DFT results

[r²SCAN] BaTi₅Al₃ (P4/nmm): V/N = 21.5 Å³ per atom